Simulation summary

compound	space group	system	method	result
Hf3ZrN4	#65	-	DFT-PBE	longest distance from N to its first shell of neighbours 2.309 Å
ScIn2GaN4	Cmmm	+1.5% uniaxial strain along [001]	DFT-PBE	longest distance from N to its first shell of neighbours 2.385 Å; mean transverse strain -0.455 %
Si2GeN4	P1	-	DFT-PBEsol	longest distance from N to its first shell of neighbours 1.857 Å
Mn2Co2N	#65	+1.5% uniaxial strain along [100]	DFT-PBE	longest distance from N to its first shell of neighbours 1.969 Å; mean transverse strain -0.522 %